Within rev-vdW-DF2, the reaction Ir(MeCp)(cod)* + O* → Ir(cyclo[CH2CH2CHCHCH2CHCHCH])(MeCp)* + OH* on Ir(100) (cod: 1,5-cyclooctadiene) (remark: this method missed its lab check) is found to have an energy barrier measured from the isolated adsorbed reactants of 1.03 eV.
Within rev-vdW-DF2, the conversion of adsorbed Rh(cod) and adsorbed O into adsorbed Rh(cyclo[CH2CH2CHCHCH2CHCHCH]) and adsorbed OH on rhodium(100) (cod: 1,5-cyclooctadiene) (remark: this method missed its lab check) is found to have an energy barrier measured from the isolated adsorbed reactants of 1.09 eV.
Within optB88-vdW//rev-vdW-DF2, the reaction Ru(Me-amd)2(CO)2* + O* → Ru(Me-amd)(CO)2* + CH3NC(CH3)(O)NCH3* on Ru(0001) (Me-amd: N,N'-dimethylacetamidinate) (remark: the same calculation in rev-vdW-DF2 missed its lab check; the saddle is only one stage's, and another may be higher; the barrier may be far too high, as the path may not begin at the reactant's lowest pose; DFT didn't follow the whole path) is found to have an energy barrier measured from the isolated adsorbed reactants of 2.37 eV.
Within rev-vdW-DF2, the reaction Mo(CH2CHCH2)Cp(CO)2* + O* → Mo(CH2CHCH2)Cp(CO)* + CO2* on Mo(111) (remark: this method missed its lab check; the barrier may be far too high, as the path may not begin at the reactant's lowest pose; only an estimate, as no saddle converged) is found to have an energy barrier measured from the isolated adsorbed reactants of 1.95 eV.
the elementary reaction Al(CH3)3Br(ads) + ZrBr3(ads) → Al(CH3)2Br(ads) + Zr(CH3)Br3(ads) on the Al-terminated (110) surface of ZrAl3 (D0_23) was studied in rev-vdW-DF2 (remark: this method missed its lab check; the saddle is only one stage's, and another may be higher; DFT didn't follow the whole path), where its energy barrier measured from the isolated adsorbed reactants equals 0.20 eV.